{"compound": "BiCuRuS4", "space_group": "P2_1, monoclinic", "system": "(001) surface", "method": "r²SCAN+rVV10", "ionization potential [eV]": 4.23}
{"compound": "CsLaCdTe3", "space_group": "Cmcm, orthorhombic", "system": "Ca_La", "method": "r2SCAN", "FWHM of the defect emission band at 300 K [eV]": 0.49, "defect electron-phonon coupling strength (Huang-Rhys S)": 71.4}
{"compound": "YBiSe3", "space_group": "R3m", "method": "r²SCAN+rVV10", "mass density [g cm⁻³]": 6.21, "formation energy ΔEcp relative to the most competing phases [meV/atom]": 36, "energy of cohesion [eV atom⁻¹]": 4.27}
{"compound": "ZrW3Zn", "space_group": "P4/nmm, tetragonal", "method": "r2SCAN", "modulus of rigidity [GPa]": 91, "Young modulus [GPa]": 236}
{"compound": "LaNi7Pt56", "space_group": "Fm-3m, cubic", "method": "r2SCAN", "largest local moment [Bohr magnetons]": 1.25, "μ_0M_s [T]": 0.24, "magnitude of the spin polarisation P at the Fermi energy [%]": 22, "energy of the lowest non-ferromagnetic order relative to the ferromagnetic state [meV per magnetic atom]": 14}
{"compound": "Nb2Sn2C", "space_group": "P6_3/mmc, hexagonal", "method": "r2SCAN", "formation energy [eV atom⁻¹]": -0.33}
{"compound": "rhombohedral tricalcium silicate", "method": "r2SCAN", "mass density [g cm⁻³]": 3.09, "formation energy ΔEcp relative to the most competing phases [meV/atom]": 52, "energy of cohesion [eV atom⁻¹]": 6.04, "experimental value": "density = 3.224 g/cm³ (hexagonal)"}
{"compound": "Na4CuSc2In3ZrS12", "space_group": "C2/m, monoclinic", "method": "r²SCAN+rVV10", "computed bandgap [eV]": 0.78}
{"compound": "NaTi5O4", "space_group": "P-3m1", "system": "compare: mixture", "method": "RPBE", "V_RPBE [Å³ per atom]": 12.00, "RPBE enthalpy of formation ΔHf at 0 K [eV atom⁻¹]": -1.899}
{"compound": "Cu2ReO5", "space_group": "C2/m, monoclinic", "method": "HSE06", "computed bandgap [eV]": 1.36}
{"compound": "Ta6CN2", "space_group": "P312", "system": "(20-21) surface", "method": "PBEsol", "surface energy [J/m²]": 3.28}
{"compound": "LaMoS3", "space_group": "R-3", "method": "HSE06", "computed bandgap [eV]": 1.97}
{"compound": "K2Zn(SO4)2·6H2O", "space_group": "P21/c", "method": "r2SCAN", "modulus of rigidity [GPa]": 12, "Young modulus [GPa]": 31}
{"compound": "NaThMg2P2N", "space_group": "P4/nmm", "method": "r²SCAN+rVV10", "incompressibility [GPa]": 64}
{"compound": "NaLi3Ca2Zr2F16", "space_group": "P-4", "method": "r²SCAN+U, scaled to measurement", "photoluminescence (PL) emission energy of divalent manganese from r2SCAN with a Hubbard U correction [eV]": 2.41}
{"compound": "(NH4)3KSn4F12", "space_group": "R3, rhombohedral", "system": "(10-11) surface", "method": "r2SCAN", "surface energy [J/m²]": 0.17}